Computed values

| crystal | space group | case | method | remark | result |
|---|---|---|---|---|---|
| romarchite (SnO) | - | O vacancy, net spin 1 μB at charge +1 and 0 μB at charge 0 | HISS | one charge is never the lowest (negative U); such barriers missed their lab check, and real ones can be far lower | Marcus activation energy for electron capture by the defect in charge state +1 0.01 eV; height of the crossing point above the initial-state minimum in the configuration coordinate diagram, hole capture at q = 0 0.02 eV; activation barrier for capture of a hole at charge 0, Marcus model 0.02 eV |
| α-quartz SiO2 | P3_221, #154 | C at the Si position next to the O vacancy, net spin 0 μB at charge +2 and 1 μB at charge +1, in a metastable form at charge +1 | HSE | one charge is never the lowest (negative U); an unsure charge correction; other motions may carry the capture; such barriers missed their lab check, and real ones can be far lower | Marcus activation energy for electron capture by the defect in charge state +2 0.11 eV |
| Ge | - | Ga on a lattice site next to S on a lattice site, net spin 0 μB at charge +1 and 1 μB at charge 0 | HSE | depends on the cell's size; such barriers missed their lab check, and real ones can be far lower | Marcus activation energy for electron capture by the defect in charge state +1 0.22 eV; height of the crossing point above the initial-state minimum in the configuration coordinate diagram, hole capture at q = 0 1.41 eV; activation barrier for capture of a hole at charge 0, Marcus model 2.24 eV |
| Si | - | Zn on a lattice site next to Co in an interstitial position, net spin 0 μB at charge +1 and 1 μB at charge 0 | HISS | may be a broken-symmetry spin state; the spin is unsure; such barriers missed their lab check, and real ones can be far lower | Marcus activation energy for electron capture by the defect in charge state +1 2.01 eV; activation barrier for capture of a hole at charge 0, Marcus model 0.00 eV |
| 4H-SiC | P63mc | Ge on Si's site next to a vacancy of Si, on the quasi-cubic site of Si and the quasi-cubic site of Si, net spin 2 μB at charge -2 and 1 μB at charge -3 | DD-r2SCAN | the spin is unsure; the pair isn't bound at some charges; the carrier changes its orbital on the way; such barriers missed their lab check, and real ones can be far lower | Marcus activation energy for electron capture by the defect in charge state -2 0.05 eV |
| hafnon (HfSiO4) | - | Cu at the Hf position, net spin 2 μB at charge -1 and 1 μB at charge -2 | DD-r2SCAN | such barriers missed their lab check, and real ones can be far lower | activation barrier for capture of a hole at charge -2, Marcus model 0.16 eV |
| monoclinic ZrO2 | - | Mg at the Zr position, net spin 1 μB at charge +1 and 0 μB at charge 0 | DD-r2SCAN | the same atoms are lower as another defect; from an extrapolated curve; such barriers missed their lab check, and real ones can be far lower | Marcus activation energy for electron capture by the defect in charge state +1 2.17 eV |
| beta-Si3N4 | P6_3/m, #176 | Al at the Si position next to the N vacancy, on the N site with 3 Si neighbours at a mean 1.73 Å, net spin 0 μB at charge +2 and 1 μB at charge +1 | HISS | one charge is never the lowest (negative U); such barriers missed their lab check, and real ones can be far lower | Marcus activation energy for electron capture by the defect in charge state +2 0.79 eV; height of the crossing point above the initial-state minimum in the configuration coordinate diagram, hole capture at q = +1 0.00 eV; activation barrier for capture of a hole at charge +1, Marcus model 0.00 eV |
| bixbyite In2O3 | Ia-3 | Sn on In's site next to a vacancy of In, on the In site with 6 O neighbours at a mean 2.18 Å and the In site with 6 O neighbours at a mean 2.19 Å, net spin 1 μB at charge +1 and 0 μB at charge 0 | DD-r2SCAN | one charge is never the lowest (negative U); the host also self-traps holes; such barriers missed their lab check, and real ones can be far lower | activation barrier for capture of a hole at charge 0, Marcus model 0.11 eV |
| CdTe | - | Ru at the Cd position, net spin 1 μB at charge +1 and 2 μB at charge 0, in a metastable form at charge 0 | HISS | a lower electronic state was found; such barriers missed their lab check, and real ones can be far lower | Marcus activation energy for electron capture by the defect in charge state +1 0.81 eV; activation barrier for capture of a hole at charge 0, Marcus model 0.01 eV |
| cubic Y2O3 | Ia-3, #206 | Mn at the Y position, on the Y site with 6 O neighbours at a mean 2.28 Å, net spin 4 μB at charge 0 and 5 μB at charge -1 | HISS | the host also self-traps holes; such barriers missed their lab check, and real ones can be far lower | activation barrier for capture of a hole at charge -1, Marcus model 0.16 eV |
| HfZrO4 | Pc | W on Hf's site next to interstitial H, net spin 0 μB at charge +3 and 1 μB at charge +2 | HISS | the pair isn't bound at some charges; such barriers missed their lab check, and real ones can be far lower | Marcus activation energy for electron capture by the defect in charge state +3 1.07 eV |